DFT results

Within DD-PBE0 on HSE06 geometries, Pd_Al in wurtzite aluminum nitride (charge -2, spin 1/2, about Cs symmetry, nucleus: Al with 4 N at 1.82 to 1.91 Å, 3.11 Å from the atom with the most spin, mean of 2 alike) is found to have a quadrupole coupling eQVzz/h of ²⁷Al of -5.52 MHz and a net spin on the atom (in its Voronoi cell) of 0.007 electrons.
Within PBEsol on HSE06 geometries, a V_Al-Hf_Al pair in θ-alumina (charge 0, spin 1, on the Al site with 4 O at a mean 1.77 Å and the Al site with 4 O at a mean 1.77 Å, about Cs symmetry, nucleus: Al with 6 O at 1.86 to 2.02 Å, 1.89 Å from the atom with the most spin, mean of 2 alike) (remark: the ground state is unsure) is found to have a quadrupole coupling eQVzz/h of ²⁷Al of 3.09 MHz and a net spin on the atom (in its Voronoi cell) of -0.005 electrons.
A F_O-Al_Si pair in sinoite (disilicon dinitride oxide) (charge -1, spin 1/2, about C1 symmetry, nucleus: Al with 3 N at 1.83 to 1.87 Å and 1 F at 1.84 Å, part of the defect, 2.86 Å from the atom with the most spin) was studied in PBEsol on HSE06 geometries (remark: this charge is never the stable one), where its quadrupole coupling eQVzz/h of ²⁷Al equals 9.08 MHz and its net spin on the atom (in its Voronoi cell) equals 0.123 electrons.
A B_C-Al_Si pair in 4H-silicon carbide (4H polytype, charge +1, spin 1/2, on the hexagonal site of Si and the quasi-cubic site of C, about Cs symmetry, nucleus: Al with 3 C at 1.93 Å and 1 B at 2.38 Å, part of the defect, 2.38 Å from the atom with the most spin) was studied in DFT-HSE06 (remark: this charge is never the stable one; probably depends on the cell's size), where its quadrupole coupling eQVzz/h of ²⁷Al equals 27.9 MHz, its field-gradient asymmetry η equals 0.02, its net spin on the atom (in its Voronoi cell) equals 0.000 electrons, its net s spin on the atom (in its PAW sphere) equals -0.001 electrons, its net p spin on the atom (in its PAW sphere) equals 0.001 electrons and its net d spin on the atom (in its PAW sphere) equals 0.003 electrons.